Simulation summary

formula	system	method	N–N bond length of the molecule [Å]	greatest distance by which a membrane atom is displaced [Å]	M_tot (spin) [Bohr magnetons]
single N2 molecule on suspended graphene with a two-atom vacancy surrounded by 4 N dopants substituting the rim carbons	in its physisorption well	r²SCAN+rVV10	1.099	0.02	0.00